compound, space group, system, method, remark, surface energy per unit area [J m-2]
(001)-oriented MgNaAs surface, "P4/nmm, no. 129", 14.4 Å film, DFT-PBE, -, 0.26
(010)-oriented SnRu₂SeS₂ surface, "Pc, no. 7", 18.1 Å film, PET-MAD-S 1.6 (machine-learned potential), -, 1.02
(110)-oriented chalcopyrite GaAgS₂ surface, "I4̄2d, no. 122", 6.1 Å film, r2SCAN+D4, -, 0.60
(100)-oriented VTa surface, "Cmmm, no. 65", 6.4 Å film, DFT-PBEsol, doubtful: it includes the strain energy of another functional's geometry, 2.86